DFT results

[r2SCAN] P2WO8, sheet: conduction band minimum below the vacuum level = 8.09 eV
[r2SCAN+rVV10] TaMoReS6, v_S^{×} defect (next to 1 Re and 2 Ta) in a sheet, supercell of 27 atoms: conduction band minimum below the vacuum level = 4.78 eV
[rVV10] monoclinic InSbS3 (No. 12), 2D slab, layer count 2: conduction band minimum below the vacuum level = 4.96 eV
[revTPSS] triclinic SiAsS (No. 2), 2D slab, layer count 2: conduction band minimum below the vacuum level = 3.88 eV
[LDA] trigonal MgCdZn2Te4(11-20) surface (No. 156), t_film = 11.0 Å: conduction band minimum below the vacuum level = 3.94 eV
[r2SCAN] monoclinic NaFeGe2O6(001) surface (No. 15), t_film = 10.5 Å (remark: not the ground state): conduction band minimum below the vacuum level = 6.30 eV
[HISS] SrCaO4 (C2/m), (010) surface, 4.7 Å film: conduction band minimum below the vacuum level = 0.75 eV
[r2SCAN] MgCd4Se2Te3 (Cm), (010) surface, 6.7 Å film: conduction band minimum below the vacuum level = 3.67 eV
[SOGGA] monoclinic SnGe(001) surface (No. 4), 15.1 Å layer with hydrogen surface passivation: conduction band minimum below the vacuum level = 4.18 eV
[HISS] monoclinic In4GaPSb4(010) surface (No. 8), t_film = 6.7 Å: conduction band minimum below the vacuum level = 4.37 eV
[HSE06] monoclinic Pb3CdSSe3(010) surface (No. 8), t_film = 6.3 Å: conduction band minimum below the vacuum level = 3.99 eV
[rMS-RPBEl] IrF3 (R-3c), (11-20) surface, 12.4 Å film: conduction band minimum below the vacuum level = 5.93 eV
[r2SCAN+rVV10] orthorhombic Cu2O(100) surface (No. 63), t_film = 11.0 Å: conduction band minimum below the vacuum level = 4.37 eV [measured: Cu2O (Pn-3m): electron affinity = 3.1 eV (approximate value)]
[r2SCAN+rVV10] tetragonal BeCdO2(110) surface (No. 122), t_film = 9.8 Å: conduction band minimum below the vacuum level = 3.97 eV
[BEEF-vdW] rhombohedral CsLaTe2(11-20) surface (No. 166), t_film = 14.1 Å: conduction band minimum below the vacuum level = 2.79 eV
[optB86b-vdW] rhombohedral Nb2Mo2O11 (No. 166), 2D slab, layer count 2: conduction band minimum below the vacuum level = 6.55 eV
[HSE06] rhombohedral In2S3(10-10) surface (No. 167), t_film = 5.7 Å: conduction band minimum below the vacuum level = 4.26 eV
[MS1] CaSnO3, (110) slab, ~12 Å thick, indexed on the ordered crystal's axes: conduction band minimum below the vacuum level = 3.71 eV
[HSE06] Sr2FeTaO6, (010) slab, t ≈ 11 Å, outermost O atoms replaced with S (remark: doubtful: the result may owe much to the strain of another method's geometry): conduction band minimum below the vacuum level = 6.12 eV
[r2SCAN] CdI2-type HfSe2, 2D slab, number of layers: 1: conduction band minimum below the vacuum level = 4.91 eV
[r2SCAN] tetragonal SrTe3(100) surface (No. 113), t_film = 15.5 Å: conduction band minimum below the vacuum level = 4.28 eV
[HSE06] SrAs (Immm), (100) surface, 6.9 Å film: conduction band minimum below the vacuum level = 2.85 eV
[r2SCAN+rVV10] LaHBr2 (P63/mmc), sheet, 1 layer: conduction band minimum below the vacuum level = 3.08 eV
[HSE06] orthorhombic AlNbO4(010) surface (No. 18), t_film = 9.9 Å: conduction band minimum below the vacuum level = 3.68 eV
[rev-vdW-DF2] HfPdSi (P21/m), (010) surface, 3.9 Å film: conduction band minimum below the vacuum level = 4.54 eV
[MS-PBEl] BeHgS2 (R3m), (11-20) surface, 7.5 Å film: conduction band minimum below the vacuum level = 3.92 eV
[EV93] Hf3Zr2S2Se8, sheet: conduction band minimum below the vacuum level = 4.56 eV
[r2SCAN] tetragonal MgAg2GeTe4(100) surface (No. 121), t_film = 12.7 Å: conduction band minimum below the vacuum level = 5.20 eV
[PBEsol+D3] rhombohedral CsCaI3(10-10) surface (No. 167), t_film = 10.0 Å: conduction band minimum below the vacuum level = 1.86 eV
[PBEsol] orthorhombic TiSiO4(010) surface (No. 65), t_film = 9.4 Å: conduction band minimum below the vacuum level = 6.83 eV
[LDA] trigonal ScAgP2Se6 (No. 163), 2D slab, layer count 2: conduction band minimum below the vacuum level = 4.14 eV
[r2SCAN+D3(BJ)-ATM] orthorhombic Sr2OTe(110) surface (No. 63), t_film = 16.2 Å: conduction band minimum below the vacuum level = 2.30 eV